compound	symmetry	system	functional	result
VGe2I6	C2/m	-	N12	net moment 0.33 μB/atom
wurtzite BeS	P63mc	P = 16 GPa	r²SCAN	volume 12.7 Å³/atom
Pb3SeTe2	Immm	on the lattice of Ba3SeTe2	r²SCAN	lowest optical phonon at the zone centre (negative if imaginary) -83.73 cm⁻¹
MoAl	Fd-3m	-	r²SCAN	volume 14.9 Å³/atom
monoclinic GaBa2K2BO6	Cm	-	HSE06	mean distance from B to its 3 nearest neighbours 1.390 Å; mean distance from Ga to its 3 nearest neighbours 1.752 Å
cubic InCuPtMg	F-43m	-	LDA	volume 15.6 Å³/atom
hexagonal Ti5ZrO6	P-62m	-	rSCAN	density of states within about 0.4 eV of the Fermi level 0.204 states/eV per atom
hexagonal ordered Si0.5Ge0.5	P-6m2	-	r²SCAN	energy of formation 0.03 eV/atom